| compound | space group | system | method | remark | result | measured |
|---|---|---|---|---|---|---|
| Bi2MgS4 | R-3m | - | r2SCAN+rVV10 | - | formation energy per atom -0.8 eV per atom | - |
| B2 RhLu (211) | - | - | r2SCAN+rVV10 | - | E_surf 2.0 J m-2 | - |
| GaSe with 10^18 zinc dopant atoms per cubic centimetre, synthesized at 900 °C with the anion share set to 0.8 | - | - | HSE06 defect energies in mass action | - | log10 hole carrier concentration (cm-3) 16.21; log10 of the solubility limit in cm⁻³ 18.11; chemical potential excess over saturation -0.0448 eV | - |
| zinc-doped GaP with a dopant concentration of 10^17.1 cm⁻³, annealed at 500 °C after growth at 700 °C, an anion share of 0.55 and a hydrogen partial pressure of 10^−2 bar | - | - | HSE (33% exact exchange) defect energies in mass action | - | log10 hole carrier concentration (cm-3) 17.07; log10 of the solubility limit in cm⁻³ 18.75; chemical potential excess over saturation -0.621 eV | - |
| Ga2CdSe2S2 | No. 5 | - | r2SCAN | - | r2SCAN electronic dielectric constant 6.10 | - |
| InNa5O4 | No. 59 | - | r2SCAN | - | D_calc 3.21 g/cc; decomposition energy (negative if stable) 6 meV/atom; E_coh 3.48 eV per atom | - |
| LiSmS2 | R-3m | interstitial H | r2SCAN, against HSE06's band edges | 4f levels left out | ionisation energy of the defect's deepest level with respect to the closer band edge 0.65 eV; H_i donor level below the CBM 0.65 eV; E_A − E_V 1.97 eV | - |
| B19 CdAu (100) | - | - | r2SCAN | - | WF 4.6 eV | - |
| RhAcN (001) | No. 131 | - | r2SCAN | - | WF 2.1 eV | - |
| NaBa4B3N6 | Im-3m | - | r2SCAN | - | D_calc 4.62 g/cc; decomposition energy (negative if stable) -39 meV/atom; E_coh 5.22 eV per atom | density 4.61 g/cm³ (cubic, calculated from X-ray cell) |
| PbRh3Sc2 (001) | No. 123 | - | r2SCAN+rVV10 | - | WF 4.1 eV | - |
| SiO2-LAU at T = 205 K and p = 2 bar | - | 10% Kr in Ar | VASP (rev-vdW-DF2) | - | gas selectivity 24.0 | - |
| CH2-bridged dimer HO–Si(NH)(O)–CH2–Si–PH2 subjected to +2% strain | - | - | Quantum ESPRESSO (PBE, equivalent core) | - | O 1s binding energy shift 0.40 eV; Si 2p core-level shift of the left atom 2.82 eV | - |
| ZnYRbTe3 | No. 160 | - | r2SCAN+rVV10 | - | volume 34 Å³/atom | - |
| Zn on H on 2-plane Si on GaP(110) | - | - | PBEsol | - | log10 of the density of states at midgap 13.26 per eV and cm²; separation work 0.232 J m-2 | - |
| Pd3Bi | Pmma | - | r2SCAN | - | D_calc 12.69 g/cc; decomposition energy (negative if stable) -2 meV/atom; E_coh 3.89 eV per atom; D(E_F) 0.43 per eV per atom | - |